Calculated properties

compound  symmetry  functional  remark  mixing energy relative to ScIn2Ga3N6 and ScIn2Al3N6 in the Cm structure [meV/atom]
monoclinic Ga2AlIn2ScN6  Cm  r2SCAN0  doubtful: it includes the strain energy of another functional's geometry  -1.226